First-principles data

amorphous form of InGaZnO₄, Zn atom (bonded to 5 O; 3.68 Å from the defect) at interstitial H (charge -1; as H on metal; nearest metals In at 1.9 Å, In at 2.2 Å, Ga at 2.6 Å, Ga at 2.6 Å and Zn at 2.8 Å) / DFT-r2SCAN (remark: such values missed their lab check; a learned potential made the glass; usually not the lowest form at this charge) / nuclear quadrupole coupling constant C_Q of ⁶⁷Zn: 42.9 MHz / quadrupole asymmetry parameter η: 0.40